Computed values

[WC] KAsF6(11-20) slab (R-3m, no. 166), 11.2 Å film: surface energy σ = 0.09 J/m^2
[vdW-DF2] Co3PdNi2 (P4/mmm), (101) surface, 9.8 Å film: calculated bandgap = 0.00 eV
[r²SCAN] Ti4AuGaC2(11-20) slab (P-6m2, no. 187), 4.6 Å film: surface energy σ = 2.30 J/m^2
[HSE] Sn7Ge2Si5 (Imm2, no. 44), bismuth-on-tin substitution (BiSn) (site 6 of 7), 1 in 14 (remark: doubtful: it includes the strain energy of another functional's geometry): energy of substitution = 0.96 eV
[HSE] Bi2Al4O9 (Pbam): calculated largest energy gap near the Fermi level = 4.195 eV, calculated gap between the highest occupied and lowest unoccupied levels = 4.195 eV
[GGA-PBEsol] YPt3As(100) slab (I4mm, no. 107), 6.0 Å film: D(E) averaged from about 0.2 eV below to about 0.2 eV above EF = 0.513 states/eV per atom
[GGA-PBEsol] SrMnRhGe2, (100) film, about 8 Å thick, with Ti for the outermost Mn: ⟨dNN⟩ = 2.589 Å, thickness t measured between outermost atomic centres = 6.612 Å, first-neighbor distance from a substitutional site to the film's host atoms = 2.532 Å
[r²SCAN+D4] La3SeO3 (R-3), neutral Se vacancy, 28-atom cell, from the pure elements: ΔEf = 5.09 eV
[EAM (force field)] TaMo3 (C2/m), (100) surface, 4.7 Å film (remark: doubtful): surface energy σ = 2.51 J/m^2
[AM05] SrLa4Te5(100) slab (I4/mmm, no. 139), 4.5 Å film (remark: doubtful: it includes the strain energy of another functional's geometry): surface energy σ = 0.72 J/m^2
[DFT-LDA] CaLaInSn (F-43m), neutral Sn interstitial, 32-atom cell, from the pure elements (remark: doubtful: it includes the strain energy of another functional's geometry): ΔEf = 0.19 eV
[r²SCAN] Ti4SiC2S(11-20) slab (P-6m2, no. 187), 6.2 Å film: E_vac − EF = 3.29 eV
[DFT-LDA] Ti2In (Cmcm, no. 63): D(E) averaged from about 0.4 eV below to about 0.4 eV above EF = 1.155 states/eV per atom
[HSE] BeAg2I4 (I-42m), (101) surface, 11.2 Å film: ⟨dNN⟩ = 2.517 Å, film thickness measured between the outermost atomic centers = 9.710 Å, closest atom–atom distance = 2.368 Å
[optB88-vdW] SrZrO3 (C2/m, no. 12), neutral interstitial zirconium (Zr_i), 40-atom cell (remark: doubtful: the moment doesn't fit the electron count, so bands are partly filled on this k-mesh): total spin magnetic moment of the cell = 0.924 μB, largest single-site spin moment (m_max) = 0.358 μB
[rev-vdW-DF2] Pd4Au4Ag(100) slab (I4/mmm, no. 139), 12.7 Å film (remark: doubtful: it includes the strain energy of another functional's geometry): surface energy σ = 1.66 J/m^2
[HSE] Zr2WTi2C5 (R3m): D(E) averaged from about 0.4 eV below to about 0.4 eV above EF = 0.181 states/eV per atom
[HSE] Ga3Al4As7 (R3), neutral As vacancy (site 3 of 3), 28-atom cell: calculated largest energy gap near the Fermi level = 1.705 eV, calculated gap between the highest occupied and lowest unoccupied levels = 0.000 eV
[r²SCAN] Cs3KTa3BiO12 (R-3m, no. 166) (remark: doubtful: the cell and its end members may not have kept one structure): excess enthalpy over a mechanical mixture of Im-3m K4Ta3BiO12 and Im-3m Cs4Ta3BiO12 = 6.520 meV atom⁻¹
[r²SCAN] Al6PAs5 (C2), (100) surface, 6.0 Å film: surface energy σ = 0.92 J/m^2
[HSE] Ca6SeTe5(010) slab (C2/m, no. 12), 19.8 Å film: ⟨dNN⟩ = 3.068 Å, film thickness measured between the outermost atomic centers = 18.06 Å, closest atom–atom distance = 2.891 Å
[GGA-PBEsol] MgMnGe, (100) film, about 8 Å thick, with In for the outermost Mg: calculated bandgap = 0.00 eV
[GGA-PBEsol] ScIr6Si4 (P-6m2, no. 187), neutral vacant iridium site (VIr) (4-fold site), 33-atom cell, from the pure elements: ΔEf = 1.57 eV
[HSE] RuCo4Ni(010) slab (Amm2, no. 38), 6.3 Å film: D(E) averaged from about 0.2 eV below to about 0.2 eV above EF = 0.206 states/eV per atom, spin polarisation of the electronic states near the Fermi level = 2.58 %, largest single-site spin moment (m_max) = 2.235 μB